Calculated properties

| Crystal | Case | Method | Remark | log10 of the first-order rate constant for reaction of the adsorbed species, in s⁻¹, at 250 °C |
|---|---|---|---|---|
| amorphous HfO2 film surface with an areal OH density of 6.7/nm² | reaction O-H* + HfCp(NMe2)3 → O-Hf(C5H5)(NMe2)2* + HNMe2 (HfCp(NMe2)3 = (cyclopentadienyl)tris(dimethylamido)hafnium) at a full inhibitor layer of butanethiol (bound by BuSH + OH* → C4H9S* + H2O; 3.3 per nm²), 1.19 nm² cell, gas at 10 Pa | transition-state theory on ωB97M-V//r2SCAN+rVV10 | not checked against measurements; one patch of a glass that a learned potential made; with estimated vibrations | -4.4 |
| β-Si3N4(0001) with 6.0 Si-H and 6.0 NH per nm² | reaction N-H* + HfCl4 → N-HfCl3* + HCl, 1.50 nm² cell, gas at 10 Pa | transition-state theory on rev-vdW-DF2//r2SCAN+rVV10 | this method missed its lab check on sticking probabilities; a lower path may exist; with estimated vibrations | -9.2 |
| pristine Mo(110) | reaction [C5H14NSi]* + Hf(NMe2)4 → NMe2* + [C5H14NSi]Hf(NMe2)3* (Hf(NMe2)4 = tetrakis(dimethylamido)hafnium) at a full inhibitor layer of (dimethylamino)trimethylsilane (bound by SiMe3(NMe2) → SiC5H14N* + ½ H2; 2.0 per nm²), 1.54 nm² cell, gas at 10 Pa | transition-state theory on optB88-vdW//r2SCAN+rVV10 | not checked against measurements; with estimated vibrations | -14.4 |
| methylated amorphous SiO2 (a model of SiOCH), with 2.8 Si-CH3 and 1.4 OH per nm² | reaction O-[C3H9Si]* + Ir(acac)3 → O-Ir(acac)2* + [C3H9Si]acac (Ir(acac)3 = tris(acetylacetonato)iridium) at a full inhibitor layer of (dimethylamino)trimethylsilane (bound by SiMe3(NMe2) + H* → SiC3H9* + C2H7N; 0.7 per nm²), 1.45 nm² cell, gas at 10 Pa | transition-state theory on ωB97M-V//r2SCAN+rVV10 | not checked against measurements; crowded by its periodic images; from a constrained structure, not a true saddle; one patch of a glass that a learned potential made; the slab may have a lower form; with estimated vibrations | -28.3 |